Computed values

Compound & System & Functional & Remark & Result \\
\hline
Si(001) 2×1 surface without co-adsorbates & reaction Si2H5* → SiH2* + SiH3* (decomposition of an adsorbed fragment; the group's SiH3 moves to a surface Si atom that is three or more bonds from its site, and its Si atom bonds to a surface Si atom that is bonded to its site) at neighbouring atoms of two dimers in one row (Si-Si2H5 and Si-H), 2.36 nm² cell & rev-vdW-DF2//r²SCAN+rVV10 & r2SCAN+rVV10 missed its lab check on barriers; a bare dimer is flat rather than buckled in some state; a spin crossing wasn't calculated; an unconfirmed saddle & activation energy 0.91 eV; reverse barrier 1.54 eV \\
amorphous Ga-Zn oxide (Ga:Zn = 5:1) & O atom (bonded to 2 Ga and 1 Zn; 3.11 Å from the defect) at interstitial H (charge +1; as a hydroxyl; nearest metals Ga at 2.3 Å, Ga at 2.4 Å, Zn at 2.4 Å, Ga at 2.7 Å and Ga at 2.8 Å) & HSE06 on r²SCAN geometries & such values missed their lab check; a learned potential made the glass & nuclear quadrupole coupling constant C_Q of ¹⁷O 5.92 MHz \\